At the r2SCAN ΔSCF on r2SCAN+rVV10 geometries level, an F atom (bonded to Ta of the surface; one of 4 alike) of reacted SF4 (split into S (on Ta) and 4 × F (on Ta)) on bare cubic TaN(100), distorted (coverage 0.65 per nm²) (remark: its lab check passed, but had no case like this; the thin slab distorts; the surface is metastable, as it has a lower form; the slab is probably too thin, so it may be 0.4 eV off; other products may be lower) shows a F 1s core-level binding energy relative to EF (calibrated against one experimental peak) of 684.18 eV. According to r2SCAN ΔSCF on r2SCAN+rVV10 geometries, an F atom (in C5HF6O2; bonded to C, and to Y of the surface) of reacted hexafluoroacetylacetone (enol) (split into C5HF6O2 (on Y) and H (on O)) on fluorinated bixbyite Y2O3(111) at a bridging F coverage of 3.1 nm⁻² (coverage 0.52 per nm²) (remark: its lab check passed, but had no case like this; other products may be lower) has a binding energy Eb of the fluorine 1s level with respect to the vacuum level of the surface without adsorbates (calibrated to one measured line) of 693.30 eV. According to PBEsol ΔSCF on r2SCAN+rVV10 geometries, an F atom (bonded to Ga of the surface; accepting an H bond from O) of reacted HF (split into F (on Ga) and H2O (with OH from the slab, with no bond to the surface)) on hydroxylated β-Ga2O3(010), with 5.8 terminal OH and 5.8 bridging OH per nm² (coverage 0.73 per nm²) (remark: its lab check passed, but had no case like this; other products may be lower) has a binding energy Eb of the fluorine 1s level with respect to the vacuum level of the surface without adsorbates (calibrated to one measured line) of 689.35 eV. At the PBEsol ΔSCF on r2SCAN+rVV10 geometries level, an F atom (bonded to 2 Zn of the surface) of reacted F2 (split into 2 × F (on Zn)) on fluorinated wurtzite ZnO(10-10), with 11.9 F per nm² (coverage 0.75 per nm²) (remark: its lab check passed, but had no case like this; the surface is metastable, as it has a lower form; other products may be lower) shows a binding energy Eb of the fluorine 1s level with respect to the vacuum level of the surface without adsorbates (calibrated to one measured line) of 691.21 eV. At the HSE06 ΔSCF on r2SCAN+rVV10 geometries level, an F atom (bonded to Si, and to Hf of the surface) of intact adsorbed SiF4 on fluorinated monoclinic HfO2(-111), with 18.3 F per nm² (coverage 0.76 per nm²) (remark: its lab check passed, but had no case like this; the surface is metastable, as it has a lower form) shows a binding energy Eb of the fluorine 1s level with respect to the vacuum level of the surface without adsorbates (calibrated to one measured line) of 694.37 eV. According to PBEsol ΔSCF on r2SCAN+rVV10 geometries, an F atom (bonded to S; one of 3 alike) of intact adsorbed SF4 on bare, unpassivated NiSi(010) (space group No. 62, Pnma setting, b shortest) (coverage 0.89 per nm²) (remark: its lab check passed, but had no case like this; the thin slab distorts; the surface is metastable, as it has a lower form; at best metastable, as a reacted form is lower) has a F 1s core-level binding energy relative to EF (calibrated against one experimental peak) of 685.07 eV. At the r2SCAN ΔSCF on HSE06 geometries level, an added F atom (bonded to 2 Hf at 2.11 Å with an angle of 139°; 5.5 Å into the amorphous HfO2 from the interface) at an O vacancy with added F (charge +1; 5.5 Å into the amorphous HfO2 from the interface) in a stack of a-HfO2 on a-In2O3 (remark: atoms' shifts narrowly missed their lab check; one small model of the interface) shows a XPS binding energy of F 1s from the valence-band edge of amorphous In2O3, with single-line calibration to experiment of 684.08 eV. At the PBEsol ΔSCF on r2SCAN+rVV10 geometries level, an F atom (bonded to C; one of 2 alike) of intact adsorbed hexafluorobutadiene on (-111)-oriented monoclinic ZrO2 after surface hydroxylation (4.5 × 10¹⁴ OH/cm² in bridging sites) (coverage 0.75 per nm²) (remark: its lab check passed, but had no case like this) shows a binding energy Eb of the fluorine 1s level with respect to the vacuum level of the surface without adsorbates (calibrated to one measured line) of 693.03 eV. At the r2SCAN ΔSCF on HSE06 geometries level, an added F atom (bonded to 1 Hf at 2.11 Å and 1 Zn at 2.17 Å with an angle of 129°; 0.5 Å into the amorphous InGaZn4O7 from the interface) at an O vacancy with added 2 F (charge 0; 1.3 Å into the amorphous InGaZn4O7 from the interface) in a stack of a-HfO2 on a-InGaZn4O7 (remark: atoms' shifts narrowly missed their lab check; one small model of the interface) shows a XPS binding energy of F 1s from the valence-band edge of amorphous InGaZn4O7, with single-line calibration to experiment of 683.38 eV. At the PBEsol ΔSCF on HSE06 geometries level, an added F atom (bonded to 1 Al at 1.83 Å and 1 Ga at 1.95 Å with an angle of 133°; 0.7 Å into the amorphous In3GaZn2O8 from the interface) at an O vacancy with added 2 F (charge 0; 0.7 Å into the amorphous In3GaZn2O8 from the interface) in a stack of a-Al2O3 on a-In3GaZn2O8 (remark: atoms' shifts narrowly missed their lab check; one small model of the interface) shows a XPS binding energy of F 1s from the valence-band edge of amorphous In3GaZn2O8, with single-line calibration to experiment of 683.89 eV. At the PBEsol ΔSCF on r2SCAN+rVV10 geometries level, a surface F atom (bonded to Al; accepting an H bond from N; 0.1 Å below the adsorbate-free surface's top heavy atom; F-Al 1.67 Å; one of 3 alike) beside intact adsorbed NH3 on AlN (0001) face with adsorbed fluorine (F/top-layer Al atomic ratio = 0.75) (coverage 1.00 per nm²) (remark: its lab check passed, but had no case like this; the slab has an unscreened polarization field; the slab's own field lowers the top's lines by roughly 0.55 eV against the substrate's; a bond of the surface opens) shows a binding energy Eb of the fluorine 1s level with respect to the vacuum level of the surface without adsorbates (calibrated to one measured line) of 690.61 eV. According to RPBE ΔSCF on r2SCAN+rVV10 geometries, an F atom (in F3S, which has no bond to the surface; bonded to S; F-S 1.68 Å) of reacted SF6 (split into F3S (with no bond to the surface) and 3 × F (on Al)) on Al(111) (clean surface) (coverage 0.91 per nm²) (remark: its lab check passed, but had no case like this; other products may be lower; a charge-transfer final state, so the main line may lie higher) has a F 1s core-level binding energy relative to EF (calibrated against one experimental peak) of 684.09 eV. At the PBEsol ΔSCF on r2SCAN+rVV10 geometries level, an F atom (bonded to Ge of the surface; F-surface Ge 1.80 Å) of reacted ClF3 (split into ClF (with no bond to the surface) and 2 × F (on Ge)) on (OH + H)/Ge(100)-(2×1) (one pair per dimer, all OH on one side of the row) (coverage 0.78 per nm²) (remark: other products may be lower) shows a binding energy Eb of the fluorine 1s level with respect to the vacuum level of the surface without adsorbates (calibrated to one measured line) of 689.33 eV. At the HSE06 ΔSCF on r2SCAN+rVV10 geometries level, an F atom (bonded to Al of the surface) of reacted WF6 (split into F5W (on Al and O) and F (on Al)) on clean amorphous Al2O3 surface (coverage 0.90 per nm²) (remark: its lab check passed, but had no case like this; one small patch, and a learned potential made the glass; other products may be lower) shows a binding energy Eb of the fluorine 1s level with respect to the vacuum level of the surface without adsorbates (calibrated to one measured line) of 690.44 eV. According to r2SCAN ΔSCF on r2SCAN+rVV10 geometries, an F atom (in F4S, which has no bond to the surface; bonded to S; accepting an H bond from O; one of 2 alike) of reacted SF6 (split into F4S (with no bond to the surface) and 2 × F (on Si)) on Si0.5Ge0.5(100) with Si–OH and Ge–H on every dimer, alternating sides along the dimer row (coverage 0.82 per nm²) (remark: its lab check passed, but had no case like this; one random arrangement of the alloy; other products may be lower; less sure, as electrons probably drifted into a level that the hole pulls down) has a binding energy Eb of the fluorine 1s level with respect to the vacuum level of the surface without adsorbates (calibrated to one measured line) of 690.01 eV. At the RPBE ΔSCF on r2SCAN+rVV10 geometries level, an F atom (in F4W; bonded to W, and to Co of the surface; one of 2 alike) of the adsorbed product of the step WF5* → WF4* + F* (earlier: WF6 dissociates at its bond to F) on bare Co(0001) (coverage 1.19 per nm²) (remark: its lab check passed, but had no case like this; the product may have lower forms) shows a F 1s core-level binding energy relative to EF (calibrated against one experimental peak) of 684.61 eV. According to r2SCAN ΔSCF on HSE06 geometries, an added F atom (bonded to 3 Hf at 2.20 to 2.31 Å; 2.1 Å into the amorphous HfO2 from the interface) at an O vacancy with added 2 F (charge 0; 1.4 Å into the amorphous HfO2 from the interface) in a stack of a-HfO2 on a-InGa3Zn2O8 (remark: atoms' shifts narrowly missed their lab check; one small model of the interface; includes a wider rearrangement of the stack) has a core-level F 1s binding energy (on a scale that puts the mean O 1s line of the amorphous HfO2 at 531 eV, calibrated to one measured line of each element) of 686.51 eV. At the PBEsol ΔSCF on r2SCAN geometries level, an added F atom (bonded to 6 Ti at 2.19 to 2.45 Å; 1.0 Å into the electrode from the electrode's outer plane that the polarization points towards) at F on N's site (1.0 Å into the electrode from the electrode's outer plane that the polarization points towards) in a stack of TiN(111)/orthorhombic Hf0.5Zr0.5O2/TiN(111) stack with 5.6 additional O atoms per nm² (remark: atoms' shifts narrowly missed their lab check; one small model of the interface; the oxide has a head-to-head domain wall) shows a Fermi-level-referenced F 1s binding energy (calibrated with one measured line) of 686.85 eV. According to HSE06 ΔSCF, an added F atom (bonded to 1 Zn at 2.02 Å and 1 In at 2.12 Å with an angle of 100°; 6.0 Å into the amorphous InGaZnO4 from the interface) at an O vacancy with added F (charge +1; 6.0 Å into the amorphous InGaZnO4 from the interface) in a stack of a-Al2O3 on a-InGaZnO4 (remark: atoms' shifts narrowly missed their lab check; one small model of the interface; includes a wider rearrangement of the stack) has a XPS binding energy of F 1s from the valence-band edge of amorphous InGaZnO4, with single-line calibration to experiment of 682.44 eV. At the r2SCAN ΔSCF on r2SCAN+rVV10 geometries level, an F atom (bonded to Si of the surface; F-surface Si 1.58 Å) of reacted SF6 (split into F2S (on N) and 4 × F (on Si)) on bare β-Si3N4(0001) (coverage 0.67 per nm²) (remark: its lab check passed, but had no case like this; the surface is metastable, as it has a lower form; other products may be lower) shows a binding energy Eb of the fluorine 1s level with respect to the vacuum level of the surface without adsorbates (calibrated to one measured line) of 691.26 eV. At the r2SCAN ΔSCF on r2SCAN+rVV10 geometries level, an F atom (bonded to C, and to Ti of the surface; one of 2 alike) of intact adsorbed CF2 on clean (100)-oriented TiN surface (coverage 0.86 per nm²) (remark: its lab check passed, but had no case like this) shows a F 1s core-level binding energy relative to EF (calibrated against one experimental peak) of 686.44 eV. According to PBEsol ΔSCF on r2SCAN+rVV10 geometries, an F atom (bonded to La of the surface; accepting 3 H bonds from O) of reacted HF (split into F (on La) and H (on O)) on hydroxyl-covered hexagonal La2O3(0001) bearing 10.0 OH groups per square nanometer (coverage 0.83 per nm²) (remark: its lab check passed, but had no case like this; one of several forms of this termination; the surface is metastable, as it has a lower form; other products may be lower; a little less sure, as it converged slowly) has a binding energy Eb of the fluorine 1s level with respect to the vacuum level of the surface without adsorbates (calibrated to one measured line) of 687.32 eV. According to HSE06 ΔSCF, an added F atom (bonded to 1 Al at 1.92 Å and 1 Ge at 2.02 Å with an angle of 126°; 0.4 Å into the amorphous Al2O3 from the interface) at a Ge dangling bond (backed by three Ge) with added F (charge 0; 0.1 Å into the amorphous Al2O3 from the interface) in a stack of Al2O3-on-germanium system with (001) substrate orientation (remark: atoms' shifts narrowly missed their lab check; one small model of the interface; includes a wider rearrangement of the stack) has a F 1s BE (vs. Ge VBM, calibrated to one measured peak) of 683.98 eV. According to HSE06 ΔSCF, an added F atom (bonded to 1 Si at 1.70 Å; 0.9 Å into the Si from the interface) at a regular Si-Si bond with added F (charge -1; 1.0 Å into the Si from the interface) in a stack of Si4O5N2-on-silicon system with (001) substrate orientation (remark: atoms' shifts narrowly missed their lab check; one small model of the interface; atoms move off their sites; a bond of the stack has broken) has a F 1s BE (vs. Si VBM, calibrated to one measured peak) of 682.83 eV.